DFT results

La3MgO (Pm-3m) by DFT (r2SCAN) => density 5.65 g/cm³, energy above competing phases -27 meV/atom, cohesive energy 4.58 eV/atom, states at Fermi level 0.71 per eV per atom
cubic trimagnesium dinitride (Mg3N2) (Ia-3, No. 206) by DFT (r2SCAN) => density 2.74 g/cm³, energy above competing phases -366 meV/atom, cohesive energy 3.86 eV/atom; vs measured: density = 2.712 g/cm³ (298 K), cohesive energy = 3.8124 eV per atom (0 K)